According to DFT-r2SCAN, an O atom (bonded to 2 In and 1 Ga; 3.20 Å from the defect) at an O vacancy holding two H (charge 0; as two H on metals; the missing O was bonded to 2 In and 2 Zn; nearest metals Zn at 2.1 Å, In at 2.2 Å, Zn at 2.6 Å, In at 3.2 Å and Ga at 3.4 Å) in a-InGaZnO<sub>4</sub> (low density, 5.24 g/cc) (remark: such values missed their lab check; a learned potential made the glass; includes a lasting rearrangement of the glass) has a ¹⁷O quadrupole coupling C_Q (eQV_zz/h) of 3.42 MHz and an asymmetry η<sub>Q</sub> of the quadrupole coupling tensor of 0.87.